Simulation summary

C8H19ClGaN [P-1] by DFT-r2SCAN -> non-SOC r2SCAN band gap 5.17 eV
C14H17N3O4S [P-1] by DFT-r2SCAN -> non-SOC r2SCAN band gap 2.19 eV